Crystal	Space group	Functional	Volume [Å³/atom]
Sc4PtNi2Al	R-3m	PET-OMAD-S (machine-learned potential)	17
CdPbF6	R-3	PET-MAD-S 1.6+D3(BJ) (machine-learned potential)	12
Pt2Cu3Ga2	R3m	DFT-PBEsol	14
RbPb2F5	I4/mmm	rev-vdW-DF2	19